Simulation summary

[RPBE] an O vacancy near the interface of amorphous Al2O3 on amorphous InGa3Zn2O8, 1.7 Å into the amorphous InGa3Zn2O8 from interface 2, total charge 0, reaction: the O vacancy + H2 → 2 H on its cations (remark: one path at one site in one model; not checked against measurements): energy of the initial state with respect to the neutral site plus free H₂ = 0.92 eV, energy of the final state with respect to the neutral site plus free H₂ = 0.99 eV
[HSE06 hybrid DFT] vacant O site near the boundary between non-crystalline SiO₂ and non-crystalline InGaZnO₄, 2.2 Å into the amorphous InGaZnO4 from interface 2, total charge 0, reaction: the O vacancy + H2 → 2 H on its cations (remark: one path at one site in one model; not checked against measurements): energy of the initial state with respect to the neutral site plus free H₂ = 0.70 eV, energy of the transition state with respect to the neutral site plus free H₂ = 1.60 eV
[HSE06 hybrid DFT] regular Si-Si bond site near the interface in model 3 of the SiO₂/Si(001) stack, 1.6 Å into the Si from interface 1, total charge 0, reaction: Si-Si + H2 → Si-H + H-Si (remark: one path at one site in one model; the reactants have a lower arrangement; not checked against measurements): energy of the initial state with respect to the neutral site plus free H₂ = 0.80 eV
[r2SCAN+rVV10] O vacancy near the interface of HfO₂/SiO₂ on the Si(110) substrate, 1.9 Å into the amorphous SiO2 from interface 1, the upper (110) face of Si against SiO2, total charge 0, reaction: Si-Si + H2 → Si-H + H-Si (remark: one path at one site in one model; not checked against measurements): energy of the initial state with respect to the neutral site plus free H₂ = 0.29 eV, energy of the transition state with respect to the neutral site plus free H₂ = 2.01 eV, energy of the final state with respect to the neutral site plus free H₂ = -0.19 eV